Computed values

AMSET without the carriers' screening of phonons (r2SCAN's bands fitted to HSE06's, with spin-orbit coupling) predicts that PbLa₂Te₄ (I-42d, tetragonal) has an n-type carrier mobility at 600 K computed with AMSET of 10 cm2/V·s, an AMSET-calculated power factor (PF) at 600 K, maximised over electron concentration of 4.4 μW/(cm K²), a Seebeck coefficient calculated with AMSET at 600 K and an electron concentration of 10¹⁹ cm⁻³ of -364 uV/K, a peak n-type ZT at 600 K with an assumed lattice thermal conductivity of 0.23, an AMSET-calculated n-type mobility at 600 K along the axis with the second-highest mobility of 5 cm2/V·s and a Fröhlich scattering rate for electrons in the pristine material at 600 K of 280.4 per ps.
AMSET without the carriers' screening of phonons (r2SCAN's bands fitted to HSE06's, with spin-orbit coupling) predicts that AgMg₂InSe₄ (Pmn2₁, orthorhombic) (temperature: 600, bands: hse06, carriers: electrons, doping: 19) has an n-type carrier mobility at 600 K computed with AMSET of 87 cm2/V·s, an AMSET-calculated n-type mobility at 600 K along the axis with the second-highest mobility of 90 cm2/V·s, a Fröhlich scattering fraction for electrons in the impurity-free crystal at 600 K of 95 %, a Fröhlich scattering rate for electrons in the pristine material at 600 K of 97.0 per ps, an AMSET carrier mobility at an n-type doping level of 10¹⁹ cm⁻³ and T = 600 K of 66 cm2/V·s and an electrical conductivity σ calculated with AMSET for 10¹⁹ cm⁻³ electron doping at 600 K of 106 S/cm.
AMSET without the carriers' screening of phonons (r2SCAN's bands fitted to HSE06's, with spin-orbit coupling) predicts that antiperovskite Ca₃BiN (Pm-3m, cubic) (temperature: 600, bands: hse06, carriers: electrons, doping: 19) has an n-type carrier mobility at 600 K computed with AMSET of 40 cm2/V·s, an AMSET-calculated n-type mobility at 600 K along the axis with the second-highest mobility of 40 cm2/V·s, a Fröhlich scattering fraction for electrons in the impurity-free crystal at 600 K of 98 %, a Fröhlich scattering rate for electrons in the pristine material at 600 K of 131.0 per ps, an AMSET carrier mobility at an n-type doping level of 10¹⁹ cm⁻³ and T = 600 K of 35 cm2/V·s and an electrical conductivity σ calculated with AMSET for 10¹⁹ cm⁻³ electron doping at 600 K of 56 S/cm.
AMSET without the carriers' screening of phonons (r2SCAN's bands fitted to HSE06's, with spin-orbit coupling) gives CdBeSe₂ (I-42d, tetragonal) (temperature: 600, bands: hse06, carriers: electrons, doping: 19) an n-type carrier mobility at 600 K computed with AMSET of 81 cm2/V·s, an AMSET-calculated n-type mobility at 600 K along the axis with the second-highest mobility of 83 cm2/V·s, a Fröhlich scattering fraction for electrons in the impurity-free crystal at 600 K of 97 %, a Fröhlich scattering rate for electrons in the pristine material at 600 K of 101.5 per ps, an AMSET carrier mobility at an n-type doping level of 10¹⁹ cm⁻³ and T = 600 K of 63 cm2/V·s and an electrical conductivity σ calculated with AMSET for 10¹⁹ cm⁻³ electron doping at 600 K of 101 S/cm.
AMSET without the carriers' screening of phonons (r2SCAN's bands fitted to HSE06's, with spin-orbit coupling) gives MgCd₂Se₃ (Imm2, orthorhombic) an n-type carrier mobility at 600 K computed with AMSET of 90 cm2/V·s, an AMSET-calculated power factor (PF) at 600 K, maximised over electron concentration of 3.5 μW/(cm K²), a Seebeck coefficient calculated with AMSET at 600 K and an electron concentration of 10¹⁹ cm⁻³ of -170 uV/K, a peak n-type ZT at 600 K with an assumed lattice thermal conductivity of 0.18, an AMSET-calculated n-type mobility at 600 K along the axis with the second-highest mobility of 88 cm2/V·s and a Fröhlich scattering rate for electrons in the pristine material at 600 K of 110.4 per ps.
AMSET without the carriers' screening of phonons (r2SCAN's bands fitted to HSE06's, with spin-orbit coupling) gives Pb₂Sb₂Te₄S (P-3m1, trigonal) an n-type carrier mobility at 600 K computed with AMSET of 117 cm2/V·s, an AMSET-calculated power factor (PF) at 600 K, maximised over electron concentration of 37.8 μW/(cm K²), a Seebeck coefficient calculated with AMSET at 600 K and an electron concentration of 10¹⁹ cm⁻³ of -291 uV/K, a peak n-type ZT at 600 K with an assumed lattice thermal conductivity of 0.91, an AMSET-calculated n-type mobility at 600 K along the axis with the second-highest mobility of 154 cm2/V·s and a Fröhlich scattering rate for electrons in the pristine material at 600 K of 71.0 per ps.
AMSET without the carriers' screening of phonons (r2SCAN's bands fitted to HSE06's, with spin-orbit coupling) gives SrIn₂As₂ (P2/m, monoclinic) an n-type carrier mobility at 600 K computed with AMSET of 215 cm2/V·s, an AMSET-calculated power factor (PF) at 600 K, maximised over electron concentration of 6.4 μW/(cm K²), a Seebeck coefficient calculated with AMSET at 600 K and an electron concentration of 10¹⁹ cm⁻³ of -158 uV/K, a peak n-type ZT at 600 K with an assumed lattice thermal conductivity of 0.30, an AMSET-calculated n-type mobility at 600 K along the axis with the second-highest mobility of 256 cm2/V·s and a Fröhlich scattering rate for electrons in the pristine material at 600 K of 52.9 per ps.
AMSET without the carriers' screening of phonons (r2SCAN's bands fitted to HSE06's, with spin-orbit coupling) predicts that ZnAs₂ (P2₁/c, monoclinic) has an n-type carrier mobility at 600 K computed with AMSET of 334 cm2/V·s, a Seebeck coefficient calculated with AMSET at 600 K and an electron concentration of 10¹⁹ cm⁻³ of -223 uV/K, an AMSET-calculated n-type mobility at 600 K along the axis with the second-highest mobility of 236 cm2/V·s, a Fröhlich scattering rate for electrons in the pristine material at 600 K of 20.1 per ps, a Fröhlich scattering fraction for electrons in the impurity-free crystal at 600 K of 90 % and an electrical conductivity σ calculated with AMSET for 10¹⁹ cm⁻³ electron doping at 600 K of 283 S/cm.